a mean-field microkinetic model on r2SCAN+rVV10//rev-vdW-DF2 (worse than guessing on published processes) gives thermal ALD of Ru on Ru(0001) from Ru(chd)(CO)3, then CH3CH(CH3)OH (doses: 10 Pa for 2 s then 100 Pa for 10 s, with 5 s purges, chd: 1,3-cyclohexadiene) (remark: this model missed its lab check; the model has no sink for the precursor's carbon, so any that stays limits growth; no growth of Ru, with solid C favoured; that may be false, as this functional puts deposition too far uphill; not yet steady) a net Ru loading per cycle at T = 100 °C of 0.061 atoms/nm². ωB97M-V//r2SCAN+rVV10 predicts that clean alpha-phase Al2O3(0001) substrate after H2O adsorption (coverage 0.73 × 10¹⁴ cm⁻², molecular state) has an Ead (negative values indicate attraction to the surface) of -1.37 eV. RPBE//rev-vdW-DF2 gives the reaction Co(iPr-amd)2* → Co(iPr-amd)* + iPr-amd* on Co/Si-terminated CoSi(100) (iPr-amd: N,N'-diisopropylacetamidinate) (remark: this method puts whole depositions too far uphill; close to its periodic image, so may depend on the cell's size; may be bound too weakly, as this method favours another spin) a reaction energy E_rxn, non-interacting separate adsorbates of -1.46 eV. PBEsol ΔSCF on r2SCAN+rVV10 geometries predicts that a C atom (bonded to 2 H and O, and to 2 Ru of the surface) of intact adsorbed HCHO on clean (110) surface of RuAl (surface concentration Γ = 1.00 nm⁻²) (remark: not checked against measurements) has a ΔEB(C 1s) relative to C bound to 2 H and O in gaseous HCHO, after adding the work function Φ of the adsorbate-free surface of -4.11 eV. rev-vdW-DF2 predicts that the reaction Ti(N(CH3)2)3* → Ti(N(CH3)2)2* + N(CH3)2* on Si-terminated C54-TiSi2(111) (remark: this method missed its lab check; no saddle, as the path falls straight to the products) has an energy of the highest point on the proposed path relative to the adsorbed reactant of 0.27 eV. LAK on r2SCAN geometries predicts that an O atom (bonded to 3 In and 1 Zn; 2.87 Å from the defect) at an O vacancy holding two H (charge +2; as one H on metal and a hydroxyl; the missing O was bonded to 2 In and 2 Zn; nearest metals Zn at 1.8 Å, In at 2.1 Å, In at 2.4 Å, Zn at 3.0 Å and Ga at 3.4 Å) in a-In–Ga–Zn–O with cation ratio In:Ga:Zn = 1:1:2 (remark: such values missed their lab check; a learned potential made the glass) has an electric quadrupole coupling constant C_Q of the O-17 nucleus of 1.57 MHz. a collision-limit estimate on PBE0-D3(BJ) gives the gas-phase reaction Co(CO)2(NO)(NCMe) → Co(CO)2(NO) + MeCN (NCMe: acetonitrile) (remark: not checked against measurements) an upper-limit estimate of log10(k∞ / s⁻¹) at T = 200 °C of 7.4, an upper-limit estimate of log10(k∞ / s⁻¹) at T = 300 °C of 9.2 and an upper-limit estimate of log10(k∞ / s⁻¹) at T = 400 °C of 10.5. transition-state theory on r2SCAN+rVV10 gives a Cu adatom on a pseudomorphic monolayer of Pd on Cu(100) (remark: not checked against measurements; a lower route may have been missed; the adatom is partly embedded, or the surface buckles under it; probably depends on the cell's size; the added element's arrangement is assumed; the prefactor is assumed, and may be tenfold off) an adatom-surface atom exchange rate per path at 25 °C of 6e-06 s⁻¹, an adatom-surface atom exchange rate per path at 100 °C of 0.023 s⁻¹, an adatom-surface atom exchange rate per path at 250 °C of 270 s⁻¹ and an adatom-surface atom exchange rate per path at 400 °C of 49000 s⁻¹.